DFT results

formula, space group, system, theory, remark, PBEsol Wiedemann-Franz electronic thermal conductivity κel at 300 K [W m⁻¹ K⁻¹], lattice thermal conductivity κL [W m⁻¹ K⁻¹], isotopically pure κph [W m⁻¹ K⁻¹], κph with boundary scattering for 100 nm grains [W m⁻¹ K⁻¹], lattice thermal diffusivity αL [mm²/s], ρc_v [MJ/(m³ K)], "anharmonic linewidth/frequency (heat-capacity-weighted, %)"
L12 MnPt3, Pm-3m, at 300 K, r²SCAN, "metallic, and in good metals electrons carry most of the heat; the lattice part leaves out scattering by electrons, so may be too high", 95, 7.0, 7.0, 4.9, 2.6, 2.66, 1.4